[HSE06] monoclinic CdMg2C3N6 (space group C2/m, no. 12) (remark: doubtful: it includes the strain energy of another functional's geometry): E_mix (ref. MgCN2 and CdCN2, both R-3m) = 6.100 meV/atom